crystal & space group & system & theory & remark & result & observed \\
\hline
orthorhombic perovskite barium titanium oxide & - & Er$_\text{Ti}$ center, 1 out of 8 & DD-RSH-CAM & doubtful & computed largest energy gap near the Fermi level 4.865 eV & undoped BaTiO3 (tetragonal, P4mm): band gap 3.3 eV \\
Mg$_{6}$Ga$_{5}$Al & Immm & neutral Vac$_\text{Ga}$ center (site 3 of 3), cell size N$_{atoms}$ = 36 & HSE & - & density of electronic states g(E) within roughly 0.4 eV on either side of the Fermi level 0.318 states/eV per atom & - \\
hcp Ca & P63/mmc & (0001) surface, 19.2 Å film & r²SCAN & - & surface formation energy 0.50 J/m^2 & - \\
LaCo$_{2}$SiP & I4mm & neutral Vac$_\text{P}$ center, cell size N$_{atoms}$ = 25 & HSE03 & - & net spin magnetic moment per cell 11.81 μ_B; maximum atom-resolved spin moment 1.578 μ_B & - \\
BaSr & - & (10-10) film, about 11 Å thick & HSEsol & - & density of electronic states g(E) within roughly 0.2 eV on either side of the Fermi level 1.253 states/eV per atom & - \\
ordered Hf$_{0.5}$Ti$_{1.5}$Cu & P4mm & neutral Vac$_\text{Cu}$ center (13-fold site), 24-atom cell, chemical potentials of the pure elements & OFR2 & doubtful: it includes the strain energy of another functional's geometry & energy of formation 1.47 eV & - \\
rock-salt TiN & Fm-3m & Na substituting for Ti, 1 in 27 & GGA-PBEsol & - & energy of substitution 3.60 eV & - \\
Cs$_{4}$TeHI & I4mm & - & HSE & - & computed smallest valence-to-conduction band gap at the same k-point 2.954 eV & - \\